Calculated properties

vacancy on the Si sublattice near the nitrided SiO₂/4H-SiC interface on the polar faces, 0.6 Å into the 4H-SiC from interface 1, the Si face, (0001), of 4H-SiC against nitrided SiO2, at a site bonded to 3 C + 1 N / HSE06 (remark: one site in one model; a metastable level; the defect moves or rebonds away from this site; a broken-symmetry spin state; this method missed its lab check) / transition level above valence band of 4H-SiC (+1/-1): 2.05 eV / transition level above valence band of 4H-SiC (0/-1): 2.27 eV / transition level below conduction band of 4H-SiC (0/-1): 0.86 eV / transition level above valence band of amorphous SiO2 (0/-1): 4.83 eV / transition level below conduction band of amorphous SiO2 (0/-1): 2.64 eV